Calculated properties

amorphous In-Ga-Zn-O (In:Ga:Zn = 2:1:2), Zn atom (bonded to 4 O; 3.85 Å from the defect) at interstitial H (charge -1; as a hydroxyl; nearest metals In at 2.6 Å, In at 2.6 Å, Zn at 2.8 Å, In at 2.9 Å and Zn at 3.1 Å) by HSE06 on r2SCAN geometries (remark: such values missed their lab check; a learned potential made the glass; it may ionize in a larger cell; metals trap two of the electrons, and in HSE06 such forms are almost never as stable as charge +1) → ⁶⁷Zn NQCC (C_Q) -25.1 MHz